First-principles data

formula & symmetry & case & method & result \\
\hline
Zr$_2$Ru$_3$In & P4/mmm & neutral zirconium vacancy (VZr), supercell size: 24 atoms & r2SCAN+D3(BJ)-ATM & DOS near E$_F$ (about ±0.4 eV) 0.649 states/eV per atom \\
Pd$_{10}$ZnAg & C2/m & - & r2SCAN+SOC & DOS near E$_F$ (about ±0.4 eV) 1.206 states/eV per atom; enthalpy of mixing ΔH$_{mix}$ from the C2/m end members Pd$_5$Zn and Pd$_5$Ag -3.154 meV per atom \\
ZrNbSn & I4/mmm & lead substitutional on tin (PbSn), substitution level 1/10 & HSE06 hybrid DFT & DOS near E$_F$ (about ±0.4 eV) 0.453 states/eV per atom \\
PtSnNb$_2$S$_8$ & - & neutral platinum on the niobium site (PtNb) (site 2 of 2) in a sheet, supercell size: 36 atoms & mBEEF & DOS near E$_F$ (about ±0.4 eV) 0.242 states/eV per atom \\
Bi2Sn3As6 & Cm & - & HSE06 hybrid DFT & DOS near E$_F$ (about ±0.4 eV) 0.196 states/eV per atom \\
Ti$_8$CO$_4$ & P$\bar{4}$m2 & - & DFT (PBEsol) & DOS near E$_F$ (about ±0.4 eV) 0.647 states/eV per atom \\
Zr$_3$MoSi$_2$ & Pmc2$_1$ & neutral silicon vacancy (VSi) (9-fold site), supercell size: 24 atoms & HSE06 hybrid DFT & DOS near E$_F$ (about ±0.4 eV) 0.610 states/eV per atom \\
Pt (platinum) & I4/mmm & - & r2SCAN+SOC & DOS near E$_F$ (about ±0.4 eV) 1.376 states/eV per atom \\
Hf$_2$Zr$_2$NbS$_{10}$ & P3m1 & neutral sulfur vacancy (VS) (site 8 of 10), supercell size: 45 atoms & HSE06+D3(BJ) & DOS near E$_F$ (about ±0.4 eV) 0.299 states/eV per atom \\
IrNi$_2$Ge & P4/mmm & - & r2SCAN meta-GGA & DOS near E$_F$ (about ±0.4 eV) 0.786 states/eV per atom \\
ordered TaVGe$_{0.5}$Si$_{0.5}$ & P4mm & - & DFT-LDA & DOS near E$_F$ (about ±0.4 eV) 0.580 states/eV per atom \\
TiMoS3Te & P3m1 & Bi substituting for Mo (next to 6 S), 1 in 6 & DFT-LDA & DOS near E$_F$ (about ±0.4 eV) 0.472 states/eV per atom \\